- CuVZr in No. 74, on the lattice of ZrVIr: r²SCAN (remark: doubtful: the cells may be in different spin or electronic states, so their differences needn't come from the stated change) net magnetic moment μ 0.5 μB/atom
- As3In4P in No. 25: PET-OMat-S (machine-learned potential) E_f -0.2 eV/atom
- ClLi4N in No. 166, +1% biaxial strain in the (0001) plane: LDA average electron effective mass 0.42 m₀
- CdHgS2 in No. 5, +2.4% biaxial strain in the (010) plane, other dimensions held: PBEsol (remark: without LO-TO splitting) highest Γ-point phonon frequency 318 cm-1
- Br2CdClRb in No. 11, -1.5% biaxial strain in the (001) plane: PBEsol cell volume per atom 31 Å^3/atom
- BeLiP in No. 129, -0.75% uniaxial strain along [001]: mBJ calculated lowest direct bandgap 2.227 eV
- Cl6Cs2IrNa in No. 225: PET-OMAD-S (machine-learned potential) cell volume per atom 27 Å^3/atom
- Mg2ZnIn in Cmmm: LDA average electron speed at the Fermi level 10.85 10⁵ m/s
- SY2 in No. 129: LDA (VWN) density of states N(E) averaged over approximately EF ± 0.2 eV 0.839 states/eV per atom
- Cd4O8SiSn in No. 10: PBEsol (remark: doubtful) one-third of the trace of the high-frequency dielectric tensor 5.284, mean long-wavelength refractive index 2.299
- α-GeTe in R3m, +1% biaxial strain in the (0001) plane, other dimensions held: DD-r²SCANH calculated lowest direct bandgap 0.998 eV
- AuIn3Sc4 in No. 123: BEEF-vdW (remark: doubtful: it includes the strain energy of another functional's geometry) E_f -0.5 eV/atom
- O8PSr3V in No. 160: PET-OMAD-S (machine-learned potential) (remark: without LO-TO splitting) highest Γ-point phonon frequency 999 cm-1
- GeTiZr in No. 46, on the lattice of TiNbGe: optB86b-vdW density of states N(E) averaged over approximately EF ± 0.2 eV 0.553 states/eV per atom
- CHfNbSn in No. 164: PBEsol E_f -0.7 eV/atom
- BiGe2O10Sb3 in No. 1: r²SCAN mean interatomic distance between antimony and its 6 nearest neighbouring atoms 2.405 Å
- C2KN2Na in No. 15: PET-OMAD-S (machine-learned potential) E_f -0.2 eV/atom
- HgKRbTe in No. 216: PBEsol average electron effective mass 0.35 m₀
- Cl5CsRb4 in No. 71: DD-RSH-CAM+SOC calculated energy band gap 8.7 eV
- MgZr2C in R3m: vdW-DF2 density of states N(E) averaged over approximately EF ± 0.2 eV 0.716 states/eV per atom, average electron speed at the Fermi level 2.894 10⁵ m/s
- AuLa2Pt in No. 166: r²SCAN calculated energy band gap 0.0 eV
- BiCa2MgSb in No. 36: r²SCAN average electron effective mass 0.31 m₀
- AlBa4GaTe8 in No. 6: LDA density of states N(E) averaged over approximately EF ± 0.4 eV 0.104 states/eV per atom
- Hf3Ti3MoW2Cu3 in Imm2: HSE06 E_f 0.1 eV/atom
- TiSi5C6 in R3: MS1 E_f -0.2 eV/atom
- GeSi2Sn in No. 8, -0.5% uniaxial strain along [010]: GFN1-xTB (tight binding) cell volume per atom 24 Å^3/atom
- Fr2MnI5Cl in I4mm: HSE06 net magnetic moment μ 0.3 μB/atom
- Sb4V in No. 15: LDA density of states N(E) averaged over approximately EF ± 0.2 eV 0.636 states/eV per atom, maximum site-projected spin moment 0.000 μ_B
- BaO (barium oxide) in No. 136: SevenNet-0 (machine-learned potential) minimum optical phonon frequency ω_min at the Γ point (imaginary modes negative) 25.08 cm-1
- Sr2HgO2Cl2 in C2/m: r²SCAN minimum optical phonon frequency ω_min at the Γ point (imaginary modes negative) 36.30 cm-1, one-third of the trace of the high-frequency dielectric tensor 3.322, mean long-wavelength refractive index 1.823
- GeO4W in No. 109: PBEsol mass density 8.219 g/cm^3, avg. NN distance rNN 1.971 Å, length of lattice vector a 6.463 Å, c lattice constant 6.201 Å, mean interatomic distance between tungsten and its 6 nearest neighbouring atoms 1.986 Å
- Ba3LaO4 in No. 139: PBEsol cell volume per atom 19 Å^3/atom